Simulation summary

| Formula | System | Method | Remark | Result |
|---|---|---|---|---|
| chlorine atom bound to the bare tungsten(110) surface | adsorbate surface density 0.88 × 10¹⁸ m⁻² | r²SCAN+rVV10 | - | shortest Cl-W bond length between adsorbate and surface 2.48 Å |
| HCl adsorbed at the bare WC(0001) surface terminated by W atoms | 1.14 intact molecules per nm² | r²SCAN+rVV10 | at best metastable, as a reacted form is lower in r2SCAN+rVV10 | shortest Cl-W bond length between adsorbate and surface 2.69 Å; largest change in Cl–H bond distance upon adsorption 0.016 Å |
| SiCl₄ adsorbate on a bare (001)-oriented slab of β-Mo₂N-structured tetragonal W₂N | 0.68 intact molecules per nm² | r²SCAN+rVV10 | the surface is metastable, as it has a lower form; at best metastable, as a reacted form is lower in r2SCAN+rVV10; a bond of the surface opens | shortest Cl-W bond length between adsorbate and surface 2.49 Å; shortest Si-N bond length between adsorbate and surface 1.70 Å; largest change in Si–Cl bond distance upon adsorption 0.299 Å |